Calculated properties

[r²SCAN+U+rVV10] tetragonal VCs2Br4 (space group I4/mmm, #139): theoretical minimum direct energy gap = 2.78 eV
[r²SCAN+rVV10] orthorhombic Y5Sb2P (space group Pnma, #62): cell volume per atom = 26.2 Å3/atom
[DFT (r2SCAN)] cubic RuFe2Ta (space group F-43m, #216): E_form = -0.15 eV per atom
[DFT (r2SCAN)] BaMg4Al (space group Pmma): CIE 1976 lightness = 87, CIELAB a* = -1, b* value = -2, C* = 2
[DFT (r2SCAN)] orthorhombic CuPt2 (space group Cmcm, #63): Fermi-level DOS projected onto Pt 5d orbitals (per eV per Pt atom) = 0.73, Fermi-level DOS projected onto Cu 3d orbitals (per eV per Cu atom) = 0.32
[DFT (r2SCAN)] tetragonal Au2Pd5Ti (space group I4/mmm, #139): unscreened plasma energy of the conduction electrons = 3.39 eV, smallest eigenvalue of the unscreened plasma frequency tensor = 3.33 eV, localized surface plasmon resonance quality factor −ε1/ε2 at 633 nm = 0.42, opaque-surface solar absorptance α_sol = 33 %, luminous transmittance T_lum for a 10 nm thin film = 14 %, spectral width of the hyperbolic regime = 0.00 eV
[DFT (r2SCAN)] ZrNi2P2 (space group P-3m1): number of 4d electrons per zirconium atom in filled states = 3.2, mean energy of the filled zirconium 4d states measured from the Fermi level = -3.09 eV, number of 3d electrons per nickel atom in filled states = 8.8, mean energy of the filled nickel 3d states measured from the Fermi level = -2.58 eV, number of 3p electrons per phosphorus atom in filled states = 3.8, mean energy of the filled phosphorus 3p states measured from the Fermi level = -4.69 eV
[r²SCAN+U] monoclinic VSb3P4O16 (space group Pm, #6): abs(m_spin) on V (SOC) = 1.50 μ_B, total spin magnetization with SOC = 2.00 μB per formula unit
[DFT (r2SCAN)] trigonal Al2Ag (space group P-3m1, #164): Fermi-level DOS projected onto Ag 4d orbitals (per eV per Ag atom) = 0.043, Fermi-level DOS projected onto Al 3p orbitals (per eV per Al atom) = 0.19
[r²SCAN+rVV10] triclinic C34H30N4O12 (space group P-1, #2): distance to the convex hull = 186 meV per atom, cohesive energy Ec = 5.17 eV per atom, D_calc = 1.53 g/cc
[DFT (r2SCAN)] monoclinic Ti3Hf2C4 (space group C2/m, #12): number of 5d electrons per hafnium atom in filled states = 2.9, number of 3d electrons per titanium atom in filled states = 2.7, mean energy of the filled titanium 3d states measured from the Fermi level = -2.79 eV, number of 2p electrons per carbon atom in filled states = 3.4, mean energy of the filled carbon 2p states measured from the Fermi level = -3.23 eV
[DFT (r2SCAN)] Fe3Pd4Cu (space group I4/mmm): CIE 1976 lightness = 82, CIELAB a* = 0.00, b* value = 1, C* = 1
[DFT (r2SCAN)] WCoNi2 (space group Cmcm): electric field gradient (EFG) Vzz at nickel nuclei = -2.07 ×10²¹ V/m², Ni-site field-gradient asymmetry parameter = 0.75, Ni NQCC (absolute value) = 8.10 MHz, highest Ni NQR frequency = 4.42 MHz
[DFT (r2SCAN)] Sr4Zn (space group I4/m): mean net atomic charge of Sr from Bader analysis = 0.65 e, mean net atomic charge of Zn from Bader analysis = -2.58 e
[DFT (r2SCAN)] Ni3Zn2B (space group C2/m): interband contribution to ε2 at 3 eV = 10, interband contribution to ε2 at 5 eV = 8.4
[DFT (r2SCAN)] TiFeNiSn (space group F-43m): mean Ti Bader volume = 10.2 Å^3, mean Fe Bader volume = 14.1 Å^3, mean Ni Bader volume = 14.3 Å^3, mean Sn Bader volume = 18.3 Å^3